harmonic transition-state theory on rev-vdW-DF2 gives the reaction CH3C(N)NCO* → CH3CN* + NCO* on Cu(111) (remark: this method missed its lab check on barriers) a log10 kf(200 °C) in s⁻¹ of 7.5, a log10 kf(300 °C) in s⁻¹ of 8.6, a log10 kf(400 °C) in s⁻¹ of 9.3 and a log10 of the reverse rate constant in s⁻¹ at 300 °C, per site at unit coverages of 5.7.
harmonic transition-state theory on optB88-vdW//rev-vdW-DF2 gives MoHF4* → MoF4* + H* on Mo(110) (remark: the same calculation in rev-vdW-DF2 missed its lab check on barriers) a log10 kf(200 °C) in s⁻¹ of 12.2, a log10 kf(300 °C) in s⁻¹ of 12.2, a log10 kf(400 °C) in s⁻¹ of 12.3 and a log10 of the reverse rate constant in s⁻¹ at 300 °C, per site at unit coverages of 7.6.